Calculated properties

* VPd12Ag3 (P4/mmm): r2SCAN meta-GGA states at the Fermi level per eV per atom of its element (V 3d) 1.53, states at the Fermi level per eV per atom of its element (Pd 4d) 1.16, states at the Fermi level per eV per atom of its element (Ag 4d) 0.089